First-principles data

normal spinel magnesium aluminium oxide by BEEF-vdW => C$_{33}$ 255 GPa, C$_{44}$ 144 GPa, C$_{66}$ 144 GPa [measured: C44 = 154 GPa (spinel, single crystal, 298 K, adiabatic)]
rock-salt BaSe (space group Fm-3m) by r2SCAN+D4 => E$_{f}$ -2.39 eV atom⁻¹ [measured: formation enthalpy = -89 kcal/mol, or -1.93 eV/atom (298.15 K)]